First-principles data

monoclinic Li<sub>2</sub>CSe<sub>3</sub> (C2/m) by HSE06@PBE (remark: doubtful: the step to a band edge, which was taken from another method's bands, may not hold here) => theoretical minimum vertical band gap 1.133 eV
trigonal Hg<sub>2</sub>MgS<sub>3</sub> (P3m1) by SevenNet-l3i5 (machine-learned potential) => heat of formation -0.5 eV atom⁻¹
hexagonal GaCo<sub>3</sub>NbTa (P-6m2), -0.8% strain applied along the [0001] axis by PET-OMat-S (machine-learned potential) => strain-induced change in total energy 0.625 meV per atom, uniaxial stress (tension positive) -1.970 GPa
tetragonal Re<sub>2</sub>AuKO<sub>8</sub> (I-4) by SevenNet-l3i5 (machine-learned potential) => lowest zone-center optical phonon frequency (negative if imaginary) -49.80 cm⁻¹